Computed values

WTaCo8Al2 (P3m1) | DFT-PBEsol | net magnetic moment 0.23 μB/atom